{"formula": "Hf(MeCp)2Me(OMe) adsorbed on Ru(0001), with a quarter layer of O in hcp hollows (2×2)", "case": "coverage 0.57 per nm², reacted: split into HfC13H17O (on O) and CH3 (on Ru), 1 Hf-C bond opened", "xc": "r2SCAN+rVV10", "remark": "not checked against measurements; other products may be lower", "adsorption energy of the reacted state relative to the gas-phase molecule (negative if exothermic) [eV]": -2.83}
{"formula": "CF adsorbed on Cl-terminated Si(100)-(2×1) with one Cl per dimer atom", "case": "coverage 0.85 per nm², reacted: its C on 2 Si, inserted into a surface bond, and in the surface 1 Si-Si bond opened", "xc": "RPBE-D3//r2SCAN+rVV10", "remark": "not checked against measurements; other products may be lower", "adsorption energy of the reacted state relative to the gas-phase molecule (negative if exothermic) [eV]": -2.81}
{"formula": "CF2 adsorbed on low-cristobalite SiO2(101) with a surface Si–CH3 density of 4.9 nm⁻²", "case": "coverage 0.61 per nm², reacted: CHF2 (with H from the surface, on C)", "xc": "HSE06-D3//r2SCAN+rVV10", "remark": "not checked against measurements; other products may be lower", "adsorption energy of the reacted state relative to the gas-phase molecule (negative if exothermic) [eV]": -2.84}
{"formula": "B2H6 adsorbed on bare Rh(111)", "case": "coverage 1.01 per nm², reacted: split into B2H5 (on Rh) and H (on Rh), 2 B-H bonds opened", "xc": "RPBE", "remark": "the same calculation in r2SCAN+rVV10 missed its lab check", "adsorption energy of the reacted state relative to the gas-phase molecule (negative if exothermic) [eV]": -1.84}
{"formula": "HfBr4 adsorbed on bare θ-TaN(0001), ending in Ta", "case": "coverage 1.12 per nm², reacted: split into HfBr2 (on Ta) and 2 × Br (on Ta), 2 Br-Hf bonds opened", "xc": "rev-vdW-DF2", "remark": "the same calculation in r2SCAN+rVV10 missed its lab check; the surface is metastable, as it has a lower form; other products may be lower", "adsorption energy of the reacted state relative to the gas-phase molecule (negative if exothermic) [eV]": -4.54}
{"formula": "SiMe3Cl adsorbed on bare W(110)", "case": "coverage 0.88 per nm², reacted: split into SiC3H9 (on W) and Cl (on W), 1 Si-Cl bond opened", "xc": "vdW-DF2", "remark": "the same calculation in r2SCAN+rVV10 missed its lab check; other products may be lower", "adsorption energy of the reacted state relative to the gas-phase molecule (negative if exothermic) [eV]": -1.05}
{"formula": "EtCOOH adsorbed on Ir(111), with a quarter layer of O in fcc hollows (2×2)", "case": "coverage 0.98 per nm², reacted: split into C3H5O (on Ir and O) and OH (on Ir), 1 C-O bond opened", "xc": "vdW-DF2", "remark": "not checked against measurements; other products may be lower", "adsorption energy of the reacted state relative to the gas-phase molecule (negative if exothermic) [eV]": -0.87}
{"formula": "SiMeCl3 adsorbed on amorphous Al2O3 with 7.2 OH per nm²", "case": "coverage 0.90 per nm², reacted: split into SiCH3Cl2 (on O) and Cl (unbound), 1 Si-Cl bond opened", "xc": "ωB97M-V//r2SCAN+rVV10", "remark": "not checked against measurements; one small patch, and a learned potential made the glass; the surface is metastable, as it has a lower form; other products may be lower", "adsorption energy of the reacted state relative to the gas-phase molecule (negative if exothermic) [eV]": -1.94}
{"formula": "SiCl2 adsorbed on hydroxylated monoclinic HfO2(-111), with 2.3 terminal OH and 2.3 bridging OH per nm²", "case": "coverage 0.76 per nm², reacted: split into SiCl (on Hf and O) and Cl (on Hf), 1 Si-Cl bond opened", "xc": "ωB97M-V//r2SCAN+rVV10", "remark": "not checked against measurements; other products may be lower", "adsorption energy of the reacted state relative to the gas-phase molecule (negative if exothermic) [eV]": -3.07}
{"formula": "InMe3 adsorbed on Si0.5Ge0.5(100)-(2×1), with one Cl on each dimer atom", "case": "coverage 0.82 per nm², reacted: split into InCH3Cl (with Cl from the surface, on Si) and C2H6 (unbound), 2 In-C bonds opened and 1 C-C bond formed", "xc": "RPBE-D3//r2SCAN+rVV10", "remark": "not checked against measurements; one random arrangement of the alloy; other products may be lower", "adsorption energy of the reacted state relative to the gas-phase molecule (negative if exothermic) [eV]": -1.75}
{"formula": "WF6 adsorbed on bare AlN(10-10)", "case": "coverage 1.08 per nm², reacted: split into WF4 (on Al and N) and 2 × F (on Al), 2 W-F bonds opened", "xc": "rev-vdW-DF2//r2SCAN+rVV10", "remark": "not checked against measurements; other products may be lower", "adsorption energy of the reacted state relative to the gas-phase molecule (negative if exothermic) [eV]": -6.17}
{"formula": "trimethyl(pyrrolidino)silane adsorbed on TiN(111), with a full layer of O in the places of the next N, and H on one O in three", "case": "coverage 1.08 per nm², reacted: SiC7H18N (with H from the surface, unbound)", "xc": "rev-vdW-DF2", "remark": "not checked against measurements; an idealized termination; other products may be lower", "adsorption energy of the reacted state relative to the gas-phase molecule (negative if exothermic) [eV]": -1.34}